Calculated properties

aqueous reaction of HF with the In-silicate model cluster [In(OH)3-OSi(OH)3]⁻ to break the In-O bond, microsolvated by 3 extra waters, 1 mol/L etchant, metal binds the entering ligand first | ωB97M-V/SMD//B3LYP-D4 (remark: this method missed its lab check; includes the metal's uptake of water; the metal may hold too few waters; forms with a further bridge, which can be much lower, were left out) | Eel(product complex) − Eel(separated reactants) -94.1 kJ mol⁻¹
the aqueous cleavage of the Hf-O bond of Hf(OH)3-OHf(OH)3 (a cluster model of HfO2) by HF, 1 further explicit water, etchant at 1 mol/L, a path on which the metal first binds the new group | ωB97M-V/SMD//B3LYP-D4 (remark: this method missed its lab check; includes the metal's uptake of water; the metal may hold too few waters; forms with a further bridge, which can be much lower, were left out) | Eel(product complex) − Eel(separated reactants) -96.1 kJ mol⁻¹
aqueous Ga(OH)2(H2O)-PH2 + H3PO4 reaction (Ga–P cleavage, GaP cluster model), microsolvated by 2 extra waters, 1 mol/L etchant, metal binds the entering ligand first | ωB97M-V/SMD//B3LYP-D4 (remark: this method missed its lab check; includes the metal's uptake of water; the metal may hold too few waters) | Eel(product complex) − Eel(separated reactants) -89.2 kJ mol⁻¹
Ge–Si bond oxidation by aqueous H2O2/HCl in the GeH(SiH3)(OH)-SiH3 cluster model of SiGe, multi-step oxidation pathway, 3 extra explicit waters, 1 mol L⁻¹ pre-associated etchant | ωB97M-V/SMD//B3LYP-D4 (remark: this method missed its lab check) | Eel(product complex) − Eel(separated reactants) -511.7 kJ mol⁻¹
aqueous scission of the gallium–oxygen bond in Ga(OH)F(H2O)-OGa(OH)2(H2O) (a molecular model for Ga2O3) by HF in the presence of H3O⁺, reactants plus 3 explicit H2O, preformed etchant complex conc. 1 M, incoming group attaches to the metal first | ωB97M-V/SMD//B3LYP-D4 (remark: this method missed its lab check; includes the metal's uptake of water; the metal may hold too few waters; forms with a further bridge, which can be much lower, were left out) | Eel(product complex) − Eel(separated reactants) -149.8 kJ mol⁻¹
the aqueous cleavage of the Si-O bond of Si(OSiH3)2(OH)-OH (a cluster model of SiO2) by H2PO4⁻, 3 further explicit waters, etchant at 1 mol/L, associative path | ωB97M-V/SMD//B3LYP-D4 (remark: this method missed its lab check) | Eel(product complex) − Eel(separated reactants) -58.5 kJ mol⁻¹
the aqueous cleavage of the Ti-O bond of TiF3-OSi(OH)3 (a cluster model of a silicate of Ti) by HF with H3O⁺, 3 further explicit waters, etchant at 1 mol/L, its parts already together, a path on which the metal first binds the new group | ωB97M-V/SMD//B3LYP-D4 (remark: this method missed its lab check; includes the metal's uptake of water; the metal may hold too few waters; forms with a further bridge, which can be much lower, were left out) | Eel(product complex) − Eel(separated reactants) -120.8 kJ mol⁻¹